Calculated properties

wurtzite AlN (P6₃mc), (Ge_Al–Sc_Al) defect complex, charge +1 by r²SCAN → Bader charge of N (mean over 2 atoms 3.4 Å from the defect's centre) -2.41 e, Bader charge of Al (one atom 3.4 Å from the defect's centre) 2.41 e, Bader charge of Al (mean over 2 atoms 3.5 Å from the defect's centre) 2.41 e, Bader charge of N (one atom 3.5 Å from the defect's centre) -2.26 e, Bader charge of Al (mean over 4 atoms 4.1 Å from the defect's centre) 2.41 e